Relaxed structures from a DFT study of an ordered monolayer of the thiol C18H38S (R-SH → RS* + ½ H2, R = octadecyl) on bare CoSi2(111), ending in a Si-Co-Si trilayer

They can include metastable forms, forms that only their symmetry keeps from distorting, and reference structures, such as a clean host or a free molecule. Many lattices were held, and may come from another functional. Learned potentials proposed many of the starting structures, and made any amorphous part.

A slab (36 C, 12 Co, 74 H, 2 S and 24 Si atoms), relaxed in rev-vdW-DF2 with the first 12 atoms held:
148
Lattice="-7.5057 0 0 0 -6.5001 0 0 0 54" pbc="T T F"
Si -5.629 -3.25 1
Si -1.876 -3.25 1
Si -3.753 0 1
Si 0 0 1
Co -3.753 -4.333 1.766
Co 0 -4.333 1.766
Co -5.629 -1.083 1.766
Co -1.877 -1.083 1.766
Si -5.629 -5.417 2.532
Si -1.877 -5.417 2.532
Si -3.753 -2.167 2.532
Si 0 -2.167 2.532
Si -0.001 -4.346 4.048
Si -5.632 -1.092 4.028
Si -1.88 -1.09 4.03
Si -3.748 -4.353 4.052
Co -5.63 -5.446 4.903
Co -1.869 -5.444 4.919
Co -3.756 -2.157 4.869
Co -0.002 -2.152 4.869
Si -5.632 -3.266 5.664
Si -1.877 -3.257 5.674
Si -3.749 -0.001 5.75
Si -7.497 -0.004 5.76
Si -3.775 -2.167 7.15
Si -0.007 -2.17 7.148
Si -5.629 -5.465 7.215
Si -1.859 -5.454 7.232
Co -5.63 -3.286 7.967
Co -1.874 -3.256 7.984
Co -3.727 -0.007 8.15
Co -7.446 -0.018 8.201
Si -3.73 -4.272 8.62
Si -7.501 -4.253 8.658
Si -5.624 -1.201 8.692
Si -1.868 -1.163 8.652
S -4.242 -0.598 10.329
S -0.839 -0.151 10.335
H -5.777 -5.246 10.636
H -3.653 -4.137 11.232
H -0.772 -2.426 11.186
C -5.071 -5.782 11.293
H -6.771 -1.553 11.588
C -0.364 -1.467 11.551
C -4.126 -4.806 11.978
H -5.65 -6.326 12.054
H -3.301 -5.342 12.482
H -5.84 -3.599 12.496
H -0.335 -5.491 12.731
H -3.949 -2.078 12.845
H -2.062 -0.917 12.754
C -0.975 -1.054 12.896
C -4.929 -3.992 12.991
C -0.372 -6.284 13.503
C -4.168 -2.834 13.623
H -0.864 -1.897 13.605
H -6.828 -6.48 13.793
H -5.29 -4.669 13.789
H -3.185 -3.187 13.995
H -2.167 -5.504 14.428
H -5.968 -1.939 14.412
H -0.345 -3.739 14.488
H -4.198 -0.186 14.593
C -1.126 -5.738 14.717
C -4.953 -2.203 14.769
C -0.471 -4.485 15.297
C -4.292 -0.97 15.37
H -1.199 -0.014 15.502
H -6.951 -4.726 15.636
H -5.108 -2.958 15.564
H -3.255 -1.219 15.671
H -2.266 -3.582 16.105
H -0.407 -1.874 16.236
H -6.091 -0.182 16.274
H -4.32 -4.885 16.388
C -1.249 -3.854 16.45
C -5.05 -0.411 16.572
C -0.57 -2.619 17.038
C -4.403 -5.667 17.169
H -1.399 -4.604 17.251
H -7.064 -2.889 17.4
H -5.13 -1.194 17.351
H -3.362 -5.902 17.465
H -2.372 -1.705 17.812
H -0.541 -6.487 17.992
H -6.2 -4.871 18.071
H -4.407 -3.087 18.186
C -1.362 -1.98 18.176
C -5.16 -5.106 18.37
C -0.692 -0.748 18.781
C -4.511 -3.862 18.971
H -1.53 -2.73 18.974
H -7.182 -1.015 19.135
H -5.246 -5.887 19.151
H -3.479 -4.103 19.289
H -2.507 -6.385 19.58
H -0.724 -4.625 19.791
H -6.322 -3.045 19.826
C -1.49 -0.144 19.934
H -4.524 -1.272 19.993
C -5.292 -3.289 20.152
C -0.846 -5.411 20.561
H -1.637 -0.912 20.718
C -4.651 -2.049 20.772
H -7.326 -5.659 20.899
H -5.405 -4.067 20.932
H -3.628 -2.295 21.116
H -2.678 -4.625 21.402
H -0.946 -2.814 21.641
H -6.483 -1.236 21.585
C -1.649 -4.861 21.738
H -4.706 -5.954 21.827
C -5.462 -1.481 21.937
C -1.039 -3.623 22.392
H -1.762 -5.655 22.502
C -4.844 -0.245 22.59
H -0.005 -3.849 22.718
H -5.596 -2.268 22.705
H -3.826 -0.49 22.954
H -2.886 -2.902 23.263
H -6.701 -5.967 23.383
H -1.179 -1.067 23.526
C -1.85 -3.124 23.587
C -5.683 -6.204 23.749
H -4.991 -4.152 23.685
H -1.941 -3.94 24.331
C -1.259 -1.889 24.265
C -5.089 -4.969 24.427
H -5.817 -0.503 24.504
H -0.222 -2.105 24.587
H -4.058 -5.192 24.765
H -3.119 -1.214 25.138
H -6.954 -4.283 25.278
H -1.413 -5.868 25.399
C -2.08 -1.419 25.464
C -5.919 -4.479 25.616
H -5.263 -2.398 25.55
C -1.514 -0.177 26.147
H -2.153 -2.243 26.202
C -5.346 -3.225 26.276
H -5.996 -5.292 26.363
H -0.489 -0.389 26.502
H -4.335 -3.412 26.675
H -3.395 -5.944 26.977
H -5.978 -2.878 27.11
C -2.375 -6.195 27.314
H -1.948 -5.299 27.791
H -2.467 -0.474 28.088

A slab (36 C, 15 Co, 74 H, 2 S and 30 Si atoms), relaxed in rev-vdW-DF2 with the first 15 atoms held:
157
Lattice="-9.3821 3.2501 0 0 -6.5001 0 0 0 54" pbc="T T F"
Si -5.629 -3.25 1
Si -1.876 -3.25 1
Si -7.506 0 1
Si -3.753 0 1
Si 0 0 1
Co -3.753 -4.333 1.766
Co 0 -4.333 1.766
Co -5.629 -1.083 1.766
Co -1.877 -1.083 1.766
Co -7.506 2.167 1.766
Si -1.877 -5.417 2.532
Si -7.506 -2.167 2.532
Si -3.753 -2.167 2.532
Si 0 -2.167 2.532
Si -5.629 1.083 2.532
Si -3.769 -4.33 4.032
Si -9.352 -1.102 4.045
Si -5.614 -1.072 4.045
Si -7.521 2.154 4.042
Si -1.893 -1.077 4.057
Co -1.881 -5.393 4.865
Co -7.462 -2.181 4.89
Co -3.759 -2.182 4.925
Co -0.02 -2.185 4.883
Co -5.645 1.112 4.887
Si -9.373 -3.246 5.63
Si -1.89 -3.243 5.739
Si -7.51 -0.004 5.694
Si -3.768 0.014 5.663
Si -5.619 -3.244 5.775
Si -1.859 -5.357 7.15
Si -7.472 -2.191 7.2
Si -3.732 -2.18 7.238
Si -0.06 -2.199 7.178
Si -5.657 1.116 7.184
Co -0.012 -0.019 7.92
Co -7.526 0.014 8.016
Co -3.746 0.001 7.954
Co -1.872 -3.261 8.223
Co -5.584 -3.239 8.252
Si -3.739 -4.431 8.633
Si -9.329 -1.163 8.639
Si -5.626 -0.987 8.645
Si -1.865 -0.935 8.73
Si -7.615 2.147 8.713
S -6.408 -3.459 10.386
S -2.097 -2.416 10.361
H -6.002 0.673 10.61
H -9.063 0.874 10.606
H -3.748 -4.844 11.192
H -0.622 -4.686 11.265
C -0.521 -2.528 11.306
C -5.909 1.527 11.306
H -7.672 -0.848 11.874
H -4.48 -0.637 11.911
C -0.435 -3.881 12.005
H -0.534 -1.691 12.025
C -4.536 1.521 11.959
H -6.699 1.416 12.069
H -2.183 0.044 12.594
H -4.43 -4.142 12.674
H -8.588 -3.025 12.676
C -8.454 -0.872 12.657
C -4.344 0.171 12.659
H -1.24 -3.961 12.759
H -6.236 -2.45 13.322
C -2.993 -0.017 13.347
C -8.387 -2.207 13.398
H -3.069 -2.176 13.365
H -8.226 -0.048 13.363
H -5.151 0.036 13.405
C -7.042 -2.456 14.083
C -2.921 -1.352 14.092
H -2.817 0.814 14.06
H -9.197 -2.252 14.151
H -0.76 -1.552 14.169
H -7.218 1.889 14.192
H -4.846 -4.006 14.847
H -6.821 -1.612 14.767
H -3.773 -1.415 14.797
C -7.001 -3.764 14.873
H -1.831 -3.735 14.936
C -1.621 -1.581 14.863
C -5.671 -4.02 15.584
H -7.82 -3.766 15.619
C -1.606 -2.903 15.633
H -1.462 -0.744 15.572
H -8.843 0.057 15.592
H -5.859 0.326 15.653
H -5.464 -3.185 16.282
C -0.279 -3.186 16.338
H -3.494 0.897 16.321
H -0.519 -5.334 16.422
H -2.428 -2.904 16.376
C -5.644 1.159 16.353
H -0.047 -2.353 17.031
H -7.51 -1.569 17.031
C -0.27 -4.504 17.112
H -4.513 -1.266 17.124
C -4.317 0.888 17.062
H -6.467 1.148 17.094
H -4.102 -4.782 17.764
C -8.315 -1.55 17.792
H -2.15 -0.708 17.805
C -4.3 -0.436 17.827
H -1.075 -4.491 17.872
H -8.549 2.801 17.89
H -6.161 -3.162 18.52
H -8.062 -0.716 18.476
C -2.976 -0.709 18.543
C -8.306 -2.862 18.575
H -3.188 -2.862 18.626
H -5.126 -0.445 18.565
H -2.759 0.125 19.239
C -6.975 -3.148 19.271
H -9.118 -2.845 19.329
H -0.817 -2.313 19.274
C -2.963 -2.027 19.318
H -7.171 1.2 19.364
H -6.737 -2.311 19.956
C -1.634 -2.301 20.022
H -4.814 -4.7 20.067
H -1.852 -4.452 20.138
H -3.782 -2.024 20.063
C -6.966 2.041 20.056
H -1.402 -1.458 20.704
H -8.85 -0.636 20.734
C -1.612 -3.608 20.816
H -5.832 -0.374 20.848
C -5.651 1.78 20.792
H -7.802 2.042 20.783
H -5.46 -3.889 21.5
C -0.27 -3.874 21.498
H -0.466 -6.026 21.63
H -2.417 -3.593 21.576
H -3.479 0.216 21.55
C -5.631 0.456 21.555
H -0.032 -3.027 22.171
H -7.464 -2.174 22.189
C -0.225 -5.175 22.298
H -4.488 -1.965 22.299
C -4.312 0.187 22.28
H -6.462 0.439 22.285
C -8.253 -2.176 22.964
H -2.118 -1.409 23.021
C -4.286 -1.151 23.021
H -4.113 1.008 22.998
H -1.019 -5.162 23.07
H -8.404 2.151 23.096
H -8.019 -1.33 23.636
C -8.195 -3.486 23.749
C -2.96 -1.419 23.733
H -5.115 -1.181 23.751
H -7.202 -3.643 24.202
H -2.96 -2.397 24.239
H -2.756 -0.647 24.494
H -8.94 3.002 24.561

A slab (36 C, 15 Co, 74 H, 2 S and 30 Si atoms), relaxed in rev-vdW-DF2 with the first 15 atoms held:
157
Lattice="-9.3821 3.2501 0 0 -6.5001 0 0 0 54" pbc="T T F"
Si -5.629 -3.25 1
Si -1.876 -3.25 1
Si -7.506 0 1
Si -3.753 0 1
Si 0 0 1
Co -3.753 -4.333 1.766
Co 0 -4.333 1.766
Co -5.629 -1.083 1.766
Co -1.877 -1.083 1.766
Co -7.506 2.167 1.766
Si -1.877 -5.417 2.532
Si -7.506 -2.167 2.532
Si -3.753 -2.167 2.532
Si 0 -2.167 2.532
Si -5.629 1.083 2.532
Si -3.74 -4.341 4.049
Si -7.507 2.174 4.041
Si -9.347 -1.102 4.051
Si -5.626 -1.054 4.054
Si -1.885 -1.116 4.054
Co -1.851 -5.445 4.842
Co -7.461 -2.166 4.908
Co -3.782 -2.179 4.926
Co -9.38 1.071 4.863
Co -5.636 1.123 4.894
Si -1.874 -3.266 5.621
Si -3.749 0.014 5.619
Si -9.363 3.241 5.648
Si -7.5 0.011 5.693
Si -5.635 -3.241 5.791
Si -1.85 -5.442 7.146
Si -7.455 -2.176 7.226
Si -9.376 1.078 7.177
Si -5.632 1.159 7.201
Si -3.793 -2.193 7.268
Co -1.875 -3.268 7.892
Co -9.36 -3.239 7.934
Co -3.75 0.002 7.892
Co -7.481 -0.013 8.001
Co -5.648 -3.28 8.284
Si -3.673 -4.401 8.65
Si -0.012 -4.316 8.632
Si -1.877 -1.102 8.675
Si -5.593 -0.97 8.723
Si -7.586 2.092 8.704
S -5.491 -2.386 10.416
H -7.912 -2.13 10.522
H -1.516 -5.551 10.751
S -1.678 -1.478 10.792
C -7.102 -2.1 11.271
H -6.9 0.042 11.304
H -3.92 0.447 11.28
C -1.792 0.206 11.523
H -7.232 -2.965 11.945
C -7.097 -0.775 12.026
H -9.25 -0.532 11.973
H -3.016 -3.846 12.064
C -3.173 0.491 12.096
H -1.019 0.248 12.309
H -5.379 -4.409 12.696
C -8.437 -0.514 12.724
H -8.307 1.64 12.723
C -3.231 -4.651 12.793
H -6.273 -0.758 12.763
H -3.444 -0.309 12.81
H -8.649 -1.332 13.44
C -4.579 -4.391 13.463
H -4.423 -2.237 13.522
H -1.236 -2.188 13.484
C -8.468 0.827 13.461
H -2.43 -4.596 13.558
C -4.618 -3.07 14.227
H -6.773 -2.82 14.234
C -0.397 -2.171 14.207
H -7.62 0.88 14.173
H -4.808 1.277 14.16
H -0.169 -0.018 14.303
H -0.586 -3.009 14.907
H -2.561 -0.556 14.899
H -3.786 -3.05 14.958
C -5.936 -2.825 14.96
C -0.417 -0.855 14.987
H -5.721 -0.675 15.088
H -6.138 -3.677 15.641
H -8.096 -1.242 15.721
C -1.759 -0.568 15.664
H -8.995 2.386 15.748
H -1.534 -4.918 15.762
C -5.95 -1.526 15.762
H -2.008 -1.404 16.347
H -3.927 1.056 16.349
C -1.784 -5.754 16.446
H -5.132 -1.546 16.508
C -7.279 -1.264 16.469
H -7.051 0.883 16.604
H -7.51 -2.115 17.14
C -3.129 1.031 17.118
H -0.985 -5.766 17.212
H -2.896 -3.321 17.241
H -0.056 -2.917 17.2
C -7.296 0.033 17.274
H -5.29 -3.847 17.832
H -3.385 0.189 17.791
C -3.148 -4.164 17.915
H -6.489 0.007 18.033
C -8.634 0.304 17.96
H -8.385 2.448 18.105
C -4.488 -3.881 18.596
H -8.881 -0.547 18.626
H -2.346 -4.189 18.679
H -4.245 -1.735 18.74
H -1.408 -1.326 18.663
C -8.651 1.6 18.768
H -4.744 -4.729 19.263
H -6.639 -2.261 19.325
C -4.499 -2.584 19.406
C -0.615 -1.366 19.434
H -7.858 1.564 19.54
H -0.389 -5.721 19.576
C -5.839 -2.304 20.089
H -0.88 -2.216 20.094
H -3.697 -2.62 20.168
C -0.626 -0.072 20.245
H -2.772 0.212 20.202
H -5.585 -0.161 20.258
H -6.098 -3.159 20.746
H -7.988 -0.683 20.793
C -5.853 -1.015 20.912
C -1.956 0.196 20.95
H -9.194 3.15 20.994
H -1.722 -4.158 21.068
C -7.204 -0.74 21.573
H -2.184 -0.648 21.63
C -1.968 -5 21.746
H -4.111 -4.7 21.681
H -5.064 -1.062 21.686
H -6.929 1.396 21.786
H -7.479 -1.602 22.213
H -9.356 0.883 22.222
C -3.301 -4.715 22.437
C -7.233 0.535 22.415
H -1.16 -5.025 22.502
H -3.072 -2.569 22.525
C -8.604 0.82 23.03
H -3.545 0.95 23.123
C -3.315 -3.399 23.216
H -5.475 -3.095 23.167
H -6.474 0.465 23.217
H -8.356 -3.524 23.257
H -8.905 -0.04 23.657
C -4.653 -3.123 23.9
C -8.639 2.1 23.864
H -2.505 -3.412 23.969
H -0.261 -0.962 24.275
H -4.648 -2.16 24.436
H -4.892 -3.912 24.632
H -7.933 2.044 24.709

A slab (36 C, 15 Co, 74 H, 2 S and 30 Si atoms), relaxed in rev-vdW-DF2 with the first 15 atoms held:
157
Lattice="-9.3821 3.2501 0 0 -6.5001 0 0 0 54" pbc="T T F"
Si -5.629 -3.25 1
Si -1.876 -3.25 1
Si -7.506 0 1
Si -3.753 0 1
Si 0 0 1
Co -3.753 -4.333 1.766
Co 0 -4.333 1.766
Co -5.629 -1.083 1.766
Co -1.877 -1.083 1.766
Co -7.506 2.167 1.766
Si -1.877 -5.417 2.532
Si -7.506 -2.167 2.532
Si -3.753 -2.167 2.532
Si 0 -2.167 2.532
Si -5.629 1.083 2.532
Si -3.733 -4.375 4.046
Si -1.894 -1.123 4.047
Si -7.506 2.163 4.03
Si -9.363 -1.086 4.054
Si -5.645 -1.087 4.054
Co -1.853 -5.456 4.877
Co -7.503 -2.189 4.938
Co -3.779 -2.211 4.88
Co -9.38 1.102 4.878
Co -5.633 1.101 4.88
Si -3.755 -0.022 5.646
Si -1.875 -3.271 5.655
Si -7.509 0.011 5.689
Si -5.643 -3.261 5.76
Si -9.373 3.242 5.753
Si -1.829 -5.49 7.177
Si -3.797 -2.252 7.181
Si -0.032 -2.149 7.176
Si -5.598 1.096 7.178
Si -7.505 -2.187 7.251
Co -3.753 -0.059 7.936
Co -1.879 -3.299 7.954
Co -7.506 0.008 7.992
Co 0.001 -6.495 8.234
Co -5.628 -3.268 8.255
Si -5.636 -1.022 8.645
Si -7.521 2.119 8.605
Si -3.631 -4.461 8.719
Si -1.992 -1.193 8.721
Si -9.377 -0.99 8.679
H -5.957 0.815 10.34
S -4.782 -3.594 10.405
S -0.866 -0.213 10.369
H -8.941 1.009 10.742
C -5.654 1.483 11.162
H -1.842 -2.901 11.372
C -0.154 -1.574 11.39
H -6.581 1.905 11.588
H -5.954 -1.137 11.67
H -3.944 0.307 11.766
C -1.236 -2.357 12.12
H -8.852 2.184 12.096
C -4.896 0.669 12.198
H -1.922 -1.666 12.644
H -9.206 -0.673 12.631
C -5.795 -0.516 12.574
H -2.03 -4.961 12.825
H -6.797 -0.133 12.851
C -0.635 -3.349 13.122
H -6.39 -3.155 13.095
H -4.649 1.275 13.089
H -4.301 -1.834 13.429
C -1.678 -4.327 13.661
C -5.285 -1.406 13.703
H -2.566 -3.763 14.011
H -0.163 -2.794 13.959
C -6.269 -2.535 14.004
H -7.269 -2.101 14.202
H -2.4 -0.428 14.356
H -0.232 -5.717 14.48
H -6.892 1.292 14.502
H -5.12 -0.801 14.615
C -1.168 -5.214 14.797
H -4.854 -3.833 15.007
C -5.869 -3.425 15.178
C -2.185 0.228 15.221
C -6.845 1.924 15.411
H -3.147 0.722 15.465
H -7.867 2.332 15.545
H -0.895 -4.584 15.667
H -2.815 -2.415 15.825
H -7.467 -0.747 15.929
H -5.796 -2.811 16.096
H -0.749 -1.064 16.202
C -1.748 -0.63 16.408
H -5.457 0.662 16.49
C -6.486 1.056 16.615
C -2.732 -1.759 16.713
C -7.449 -0.108 16.833
H -3.744 -1.332 16.863
H -8.48 0.285 16.943
H -3.352 -4.413 17.281
H -1.622 0.01 17.303
H -8.056 -2.776 17.364
H -6.456 1.686 17.525
H -1.335 -3.008 17.8
C -2.359 -2.604 17.931
H -6.065 -1.342 17.95
C -7.101 -0.96 18.052
C -3.329 -3.76 18.176
H -4.358 -3.359 18.279
C -8.055 -2.133 18.265
H -9.091 -1.749 18.359
H -3.955 0.083 18.745
H -2.316 -1.959 18.83
H -8.659 1.7 18.808
H -7.094 -0.322 18.957
H -1.957 -4.988 19.312
C -2.989 -4.597 19.407
H -6.68 -3.358 19.405
C -7.717 -2.976 19.494
C -3.952 0.739 19.637
H -4.985 1.129 19.725
C -8.675 2.353 19.702
H -0.33 -0.511 19.77
H -4.577 -1.918 20.222
H -2.98 -3.945 20.302
H -9.305 -0.299 20.254
H -7.721 -2.331 20.394
H -2.583 -0.479 20.791
C -3.618 -0.09 20.877
H -7.332 1.131 20.882
C -8.367 1.522 20.947
C -4.576 -1.257 21.11
C -9.34 0.361 21.143
H -0.992 -2.492 21.179
H -5.612 -0.87 21.195
H -0.553 -5.553 21.644
H -5.227 -3.89 21.705
H -3.618 0.566 21.768
H -8.386 2.175 21.84
H -3.206 -2.471 22.263
C -4.238 -2.077 22.355
H -8.036 -0.841 22.39
C -9.081 -0.47 22.4
C -0.657 -4.904 22.533
H -1.697 -4.528 22.509
C -5.204 -3.237 22.599
H -6.232 -2.839 22.706
H -4.231 -1.413 23.241
H -5.869 0.603 23.182
H -9.163 0.178 23.294
H -3.83 -4.474 23.72
C -0.443 -5.728 23.802
C -4.856 -4.075 23.829
H -1.13 -0.089 23.846
H -8.794 -2.867 23.855
C -5.833 1.272 24.058
H -6.857 1.646 24.226
H -0.613 -5.117 24.704
H -4.833 -3.422 24.72
H -5.55 0.666 24.933
